## Ti$_4$N$_4$SO (space group Cm)
GGA-PBE results
electron effective mass m*: 1.01 mₑ

## ordered Al$_{0.25}$In$_{0.25}$Ga$_{0.5}$Sb (space group Cm)
r²SCAN results
remark: doubtful: the gap is so narrow that the bands may be inverted
electron effective mass m*: 0.05 mₑ

## ZrSnO4 (space group Pmma)
r²SCAN results
electron effective mass m*: 0.87 mₑ

## Cs$_4$Ag$_2$SbBi (space group Amm2)
DFT-LDA results
electron effective mass m*: 0.20 mₑ

## 2H-WSSe, 2D form, 3L
DFT-LDA results
remark: doubtful: the gap is so narrow that the bands may be inverted
electron effective mass m*: 0.28 mₑ

## CsPbICl$_2$ (space group P4/mmm)
GGA-PBE results
electron effective mass m*: 0.20 mₑ

## Na$_2$Li$_2$ScNbN$_4$ (space group Pm)
GGA-PBEsol results
electron effective mass m*: 0.42 mₑ

## germanium monotelluride, 2D form
revPBE results
remark: doubtful
electron effective mass m*: 0.11 mₑ

## HfSSe (space group C2/m), sheet, 1 layer
PBE+D3(BJ) results
electron effective mass m*: 0.32 mₑ

## Mg3Cd3S3Te2Se (space group P31m)
DFT-LDA results
electron effective mass m*: 0.14 mₑ

## orthorhombic Al1 Ga4 In1 N6 (space group Cmm2)
GGA-PBEsol results
electron effective mass m*: 0.12 mₑ

## Hf$_3$SSe$_5$ (space group Cm)
r2SCAN+D3(BJ) results
remark: doubtful
electron effective mass m*: 0.52 mₑ

## GeSb2SeTe3 (space group R3m)
r2SCAN+rVV10 results
remark: doubtful
electron effective mass m*: 0.13 mₑ

## ordered MgSn$_{0.25}$Ge$_{0.25}$Si$_{0.5}$N$_2$ (space group P1)
DFT-LDA results
electron effective mass m*: 0.31 mₑ

## ordered In$_{0.25}$Ga$_{0.75}$Se$_{0.25}$S$_{0.75}$ (space group P3m1)
PBE+D3(BJ) results
electron effective mass m*: 0.17 mₑ

## CsAuI$_2$Cl (space group I4/mmm)
r²SCAN results
electron effective mass m*: 0.14 mₑ